Task: estimate the ωB97X-D3(BJ) result for the protonolysis reaction SiCl₃F(g) + HF(g) → SiCl₂F₂(g) + HCl(g).
Answer: Si-F distance (new bond in the first product) 1.58 Å, Si-F Mayer bond order (new bond in the first product) 1.19, Hirshfeld charge on the Si in the first product 0.50 e, H-Cl distance (new bond in the second product) 1.28 Å and H-Cl Mayer bond order (new bond in the second product) 0.99

Q: What does B3LYP-D4/C-PCM give for the transition state in the aqueous cleavage of the Si-F bond of Si(SiH3)3-F (a cluster model of silicon after a halogen's etch) by water (1 further explicit water, in pure water, direct path with no adduct; at this point: Si-O forms, Si-F breaks and 2 H transfers)?
A: The Si-F distance (bond to the leaving group) is 1.938 Å, the magnitude of the imaginary frequency is 188 cm-1, the Si-O distance (forming bond) is 1.747 Å and the angle between the forming bond and the bond to the leaving group is 82 degrees.

Task: estimate the ωB97X-D3(BJ) result for the saddle point for gas-phase formation of SiHClFSiF₃ from SiF₄ and SiHCl by insertion (on the S = 0 spin surface).
Answer: Si-F distance (breaking bond) 1.71 Å, Si-F Mayer bond order (breaking bond) 0.77, Si-Si distance (forming bond) 2.46 Å, Si-Si Mayer bond order (forming bond) 0.63, Si-F distance (forming bond) 2.05 Å and Si-F Mayer bond order (forming bond) 0.36

Q: What does B3LYP-D4/C-PCM give for the second transition state in the aqueous cleavage of the Si-F bond of Si(OH)3-F by acid hydrolysis with H3O⁺ (4 further explicit waters, etchant at 1 mol/L, associative path; at this point: Si-F breaks and 3 H transfers)?
A: The Si-F distance (bond to the leaving group) is 2.248 Å and the magnitude of the imaginary frequency is 201 cm-1.